Calculated properties

crystal; symmetry; system; theory; remark; result
near-interface Si dangling bond with two C and one N back-bonds at nitrided SiO2 on 4H-SiC(11-20); -; 0.6 Å into the 4H-SiC from interface 1, total charge 0, reaction: Si• + HF → Si-F + H; HSE; "one path at one site in one model; the products have a lower arrangement; not checked against measurements"; "reverse activation energy 1.14 eV; energy change of the reaction (products minus reactants) -0.30 eV"
wurtzite GaN with Zn on 8.33% of the cation sites and Si on 8.33% of the cation sites; -; (0001) film at 0% biaxial strain, one quasi-random Ga40Zn4Si4N48 cell; DFT-LDA; not checked against measurements; c-axis longitudinal speed of sound under open-circuit conditions 8.18 km s⁻¹
In-Ga-Zn oxide (amorphous, 1:3:2 metal atomic ratio); -; "O atom (bonded to 2 In and 1 Ga; 2.58 Å from the defect) at an O vacancy holding one H (charge -1; as H on metal; the missing O was bonded to 1 In and 2 Ga; nearest metals Ga at 1.8 Å, Ga at 2.0 Å, Ga at 2.8 Å, In at 3.0 Å and Zn at 3.3 Å)"; LAK on r²SCAN geometries; "such values missed their lab check; a learned potential made the glass; metals trap two of the electrons, and in HSE06 such forms are almost never as stable as charge +1; includes a lasting rearrangement of the glass"; electric quadrupole coupling constant C_Q of the O-17 nucleus 5.60 MHz
hydroxylated wurtzite ZnO(0001) with 5.6×10¹⁴ cm⁻² bridging OH groups; -; reaction OH* + aniline → NHPh* + H2O (surface group's replacement), periodic surface cell, 1.08 nm²; transition-state theory on RPBE//r²SCAN+rVV10; "not checked against measurements; a more strongly bound state lies off this path; the polar slab has an unscreened field; the product isn't quite the equation's; the products lie above the transition state"; "log10[k(100 °C)/s⁻¹], starting from the adsorbed state 7.2; log10[k(200 °C)/s⁻¹], starting from the adsorbed state 8.2; log10[k(300 °C)/s⁻¹], starting from the adsorbed state 8.9; log10[k(400 °C)/s⁻¹], starting from the adsorbed state 9.4"
m-HfO2; -; V_O–Zr_Hf pair, at the O site with 3 Hf neighbors (average distance 2.08 Å), spin moment 0 μB in the +2 charge state and 1 μB in the +1 charge state; HSE; such values missed their lab check; full width at half maximum of the emission band at 0 K for electron capture at charge +2 0.50 eV
YRhB4; Pbam, no. 55; r²SCAN geometry, c < a < b setting; HSE; -; ⟨v_F⟩ 4.82 ×10⁵ m/s
gaseous Bi(NH2)2; -; name: diamidobismuth; B2GP-PLYP-D3(BJ)//ωB97X-D3(BJ); not checked against measurements; "vertical IP 6.85 eV; IP_ad 6.50 eV; EA (vertical) 0.54 eV; adiabatic electron affinity E_ea 1.09 eV; vertical electron detachment energy of the anion 1.22 eV"
appearance of F⁺ from gaseous C2F5CN under electron impact (co-products: CF2CF2CN + 2 e⁻); -; parent molecule: pentafluoropropionitrile; r²SCAN-D4//ωB97X-D3(BJ); -; thermochemical reaction threshold ΔE(0 K) 22.69 eV